First-principles data

Formula & System & Functional & Result \\
\hline
In(OH)$_2$(H$_2$O)-PH$_2$ cluster model of InP in the second intermediate state of indium–phosphorus bond scission by HF$_2$⁻ in water & 3 further explicit waters, etchant at 1 mol/L, a path on which the metal first binds the new group; at this point: with the bond whole and a new group other than water on the metal & B3LYP-D4/C-PCM & length of the In–P bond to the leaving group 2.763 Å; In–F distance to the incoming group 2.101 Å; angle between the newly formed bond and the leaving-group bond 98 degrees \\
the first transition state in the aqueous cleavage of the In-P bond of In(OH)2(H2O)-PH2 (a cluster model of InP) by acid hydrolysis with H3O⁺ & 3 further explicit waters, etchant at 1 mol/L, hydrolysis; at this point: H transfer & B3LYP-D4/C-PCM & length of the In–P bond to the leaving group 2.518 Å; abs(ν$_{imag}$) 1028 1/cm \\
intermediate in the aqueous cleavage of the In-P bond of In(OH)2(H2O)-PH2 (a cluster model of InP) by water (helped by NH3) & 3 further explicit waters, etchant at 1 mol/L, hydrolysis; at this point: with the bond whole and no new group other than water on the metal & B3LYP-D4/C-PCM & length of the In–P bond to the leaving group 2.889 Å \\
fourth intermediate in the aqueous oxidation of the In-P bond of In(OH)2(H2O)-PH2 (a cluster model of InP) by H2O2 & 3 further explicit waters, etchant at 1 mol/L, multistep oxidation; at this point: with the bond whole and a new group other than water on the metal after the oxidant has split & B3LYP-D4/C-PCM & length of the In–P bond to the leaving group 2.550 Å \\